Calculated properties

## V<sub>2</sub>Fe<sub>2</sub>Au in P4/mbm
r2SCAN results
reflectivity (450 nm): 57 %
reflectivity (550 nm): 58 %
reflectivity (633 nm): 57 %
reflectivity (650 nm): 57 %

## Fe<sub>14</sub>CoRu in Cmmm
r2SCAN results
calculated bandgap: 0.00 eV

## Rb<sub>3</sub>Pa<sub>3</sub>UN<sub>8</sub> in R-3m
r2SCAN results
heat of formation: -1.39 eV per atom

## zinc orthosilicate phase IV
r2SCAN results
CBM effective mass: 0.37 mₑ

## Zr<sub>5</sub>Sn<sub>3</sub>Sb in P6<sub>3</sub>/mcm
r2SCAN results
G-modulus: 69.5 GPa
elastic modulus: 173 GPa
lateral contraction ratio ν: 0.24
ρ: 7.69 g/cm3
incompressibility K: 111 GPa
universal anisotropy: 0.03

## WPd<sub>3</sub>Pt<sub>12</sub> in P4/mmm
r2SCAN results
tungsten 5d density of states at the Fermi energy per eV per tungsten atom: 0.86
palladium 4d density of states at the Fermi energy per eV per palladium atom: 1.37
platinum 5d density of states at the Fermi energy per eV per platinum atom: 1.21

## KAg3Cd(CN)6 in P312
r2SCAN results
calculated minimum direct energy gap: 2.72 eV

## Rb3La3ZrSe8 in R-3m
r2SCAN+rVV10 results
m*<sub>DOS</sub> (electrons): 0.86 mₑ
effective conduction band density of states (300 K): 2e+19 cm⁻³
energy separation between the two lowest conduction bands: 0.24 eV
m<sub>h</sub>*: 1.1 mₑ
DOS effective mass m*<sub>DOS</sub> (holes): 2.3 mₑ
VB effective density of states at 300 K: 8.6e+19 cm⁻³

## ScPtSi3 in P2/m
r2SCAN results
scandium 3d density of states at the Fermi energy per eV per scandium atom: 0.53
platinum 5d density of states at the Fermi energy per eV per platinum atom: 0.10
silicon 3p density of states at the Fermi energy per eV per silicon atom: 0.13

## CaCN2 in R-3m
r2SCAN results
CBM effective mass: 0.61 mₑ

## Mg<sub>6</sub>SnO<sub>8</sub> in Fm-3m
r2SCAN results
CBM effective mass: 0.37 mₑ

## MgHgI<sub>2</sub> in R-3m
r2SCAN+rVV10 results
V/N: 40.1 Å³ per atom

## Ti5WAl2 in I4/mmm
r2SCAN results
titanium 3d density of states at the Fermi energy per eV per titanium atom: 0.51
tungsten 5d density of states at the Fermi energy per eV per tungsten atom: 0.20
aluminum 3p density of states at the Fermi energy per eV per aluminum atom: 0.22

## BiInRuO<sub>6</sub> in P-31c
r2SCAN results
incompressibility K: 103 GPa

## SrTiGeO<sub>5</sub> in C2/c
r2SCAN results
B/G: 2.56
longitudinal wave velocity: 6.40 km/s
shear wave velocity: 3.24 km/s
average acoustic velocity: 3.63 km/s
Debye temperature θ<sub>D</sub>: 463 K
κ<sub>L</sub>,min: 1.3 W/mK

## Zr3NbAl8 in R3m
r2SCAN results
G-modulus: 100 GPa
elastic modulus: 238 GPa
lateral contraction ratio ν: 0.19
ρ: 4.71 g/cm3
incompressibility K: 128 GPa
universal anisotropy: 0.02

## Ag<sub>2</sub>CdSnSe<sub>4</sub> in Pm
HSE06 results
calculated bandgap: 0.00 eV

## TlMnAlF<sub>6</sub> in Imma
r2SCAN+U results
⟨q<sub>Bader</sub>⟩(Tl): 0.92 e
⟨q<sub>Bader</sub>⟩(Mn): 1.66 e
⟨q<sub>Bader</sub>⟩(Al): 2.64 e
⟨q<sub>Bader</sub>⟩(F): -0.87 e

## NbSeBr in R3m
r2SCAN results
distance between the nearest niobium and selenium atoms: 2.52 angstrom
distance between the nearest niobium and bromine atoms: 2.83 angstrom

## YbSe<sub>2</sub> in P4/nmm
r2SCAN results
abs(m<sub>spin</sub>) on Yb (SOC): 0.34 Bohr magnetons
net μ<sub>spin</sub> (SOC): 0.41 μB per formula unit

## Ba<sub>2</sub>Pd<sub>2</sub>Ga in R-3m
r2SCAN+rVV10 results
net spin moment: 0.15 Bohr magnetons per atom

## ScTi<sub>2</sub>PtN in I4/mcm
r2SCAN results
⟨q<sub>Bader</sub>⟩(Sc): 1.67 e
⟨q<sub>Bader</sub>⟩(Ti): 1.46 e
⟨q<sub>Bader</sub>⟩(Pt): -2.66 e
⟨q<sub>Bader</sub>⟩(N): -1.93 e

## Dy<sub>2</sub>FeGa<sub>8</sub> in P4/mmm
r2SCAN results
max. spin moment in a sphere (excl. 4f moments): 2.03 Bohr magnetons

## C<sub>13</sub>H<sub>17</sub>NO<sub>3</sub>SSe<sub>2</sub> in P-1
r2SCAN+rVV10 results
S quadrupolar coupling constant C<sub>Q</sub> (absolute value): 5.61 MHz
highest zero-field quadrupole resonance frequency of the S nuclei: 2.89 MHz